DFT results

α-cristobalite SiO2(101) with 4.9 single silanols per nm², band of the O-H stretch of OH bonded to Zr (the 3rd highest in wavenumber of 3 such; one mode per cell) at the reacting site before the step Zr-O-H* + Hf(NMe2)4 → Zr-O-Hf(NMe2)3* + HNMe2 (earlier: ZrCl4 binds at O-H and loses Cl as HCl, then H2O replaces the grafted group's Cl with OH, releasing HCl (three times)), 1.6 nm² cell
functional: r2SCAN+rVV10
remark: not checked against measurements
I_IR per cell (E ⊥ surface): 17 km/mol

O/Ir(111) at θ = 1/4 ML, fcc hollow sites, (2×2), band of the bend of IrH bonded to 9 Ir (the lower in wavenumber of 2 such; one mode per cell) at the reacting site after the step Pt(MeCp)Me3 → C9H15Pt* + H* (Pt(MeCp)Me3 dissociates at a C-H bond of the ring's methyl), supercell cross-section 1.0 nm²
functional: r2SCAN+rVV10
remark: not checked against measurements; the product may have lower forms
I_IR per cell (E ⊥ surface): 0.0 km/mol

clean (10-10) facet of wurtzite ZnO, band of the Mo-O stretch of O bonded to Mo and Zn (one mode per cell) at the reacting site after the step MoO2Cl2 → MoO2Cl* + Cl*, supercell cross-section 1.3 nm²
functional: DFT-PBEsol
remark: not checked against measurements; the product may have lower forms; rough, from few k-points
integrated IR absorption intensity per cell, summed over both in-plane polarisations: 440 km/mol

bare Ge(100), with buckled dimers (p(2×2)), band of the rock of CH2 bonded to C and N (mixed with the rock of CH3 bonded to C; N-C stretch of CH3 bonded to N; the higher in wavenumber of 2 such; one mode per cell) at the reacting site after the step Hf(NEtMe)4 → Hf(NEtMe)3* + NEtMe*, 1.3 nm² cell
functional: rev-vdW-DF2
remark: not checked against measurements; the product may have lower forms
I_IR per cell (E ⊥ surface): 1.6 km/mol

clean Ru(0001) surface, band of the symmetric Ru-C stretch of CH3 bonded to three Ru (one mode per cell) at the reacting site after the step AlMe2(OiPr) → AlMe(OiPr)* + Me*, supercell cross-section 1.0 nm²
functional: DFT-PBEsol
remark: not checked against measurements; the product may have lower forms
I_IR per cell (E ⊥ surface): 0.3 km/mol

AlN(10-10) passivated with one NH2 group on every outermost Al and one H atom on every outermost N, band of the Al-N stretch of NH2 bonded to Al and Hf (one mode per cell) at the reacting site after the step N-H* + Hf(NMe2)4 → N-Hf(NMe2)3* + HNMe2, supercell cross-section 0.9 nm²
functional: rev-vdW-DF2
remark: not checked against measurements; the product may have lower forms
I_IR per cell (E ⊥ surface): 22 km/mol

hydroxyl-covered (0001) face of alpha-Al2O3 with 15.3 bridged OH groups/nm², band of the antisymmetric Mo-F stretch of F bonded to Mo (3 modes per cell) at the reacting site before the step O-MoF5* + H2O → O-MoF4(OH)* + HF (earlier: MoF6 binds at O-H and loses F as HF), supercell cross-section 1.4 nm²
functional: r2SCAN+rVV10
remark: not checked against measurements; less sure, as it couples to atoms that were held
I_IR per cell (E ⊥ surface): 3.5 km/mol

amorphous InGaZnO4 with 6.9 OH per nm², band of the Ga-O stretch of O bonded to Ga and Si (one mode per cell) at the reacting site before the step O-H* + O-SiH2(NHtBu)* → (O)2SiH2* + tBuNH2 (earlier: SiH2(NHtBu)2 binds at O-H and loses NHtBu as tBuNH2), 1.2 nm² cell
functional: DFT-PBEsol
remark: not checked against measurements; one small patch, and a learned potential made the glass
I_IR per cell (E ⊥ surface): 0.8 km/mol